We ran ωB97M-V//ωB97X-D3(BJ) on gaseous Ru(MeCp) (name: (methylcyclopentadienyl)ruthenium) (remark: a ground state's spin is unsure) and found that its contribution of ruthenium 5s atomic orbitals to the molecular orbital holding the excess electron in the relaxed anion is 79 %, its fraction of the excess-electron orbital not spanned by the occupied free-atom shells at the anion equilibrium geometry is 16 % and its RMS radius of the excess-electron orbital in the relaxed anion is 2.8 Å.

When gaseous RuI (name: ruthenium monoiodide) is calculated with ωB97M-V//ωB97X-D3(BJ), the contribution of ruthenium 5s atomic orbitals to the molecular orbital holding the excess electron in the relaxed anion is 68 %, the contribution of iodine 5p atomic orbitals to the molecular orbital holding the excess electron in the relaxed anion is 13 %, the fraction of the excess-electron orbital not spanned by the occupied free-atom shells at the anion equilibrium geometry is 13 % and the RMS radius of the excess-electron orbital in the relaxed anion is 2.4 Å.

We ran ωB97M-V//ωB97X-D3(BJ) on gaseous Ru(OAc) (name: (acetato)ruthenium) and found that its contribution of ruthenium 5s atomic orbitals to the molecular orbital holding the excess electron in the relaxed anion is 78 %, its contribution of oxygen 2p atomic orbitals to the molecular orbital holding the excess electron in the relaxed anion is 5 %, its fraction of the excess-electron orbital not spanned by the occupied free-atom shells at the anion equilibrium geometry is 13 % and its RMS radius of the excess-electron orbital in the relaxed anion is 2.3 Å.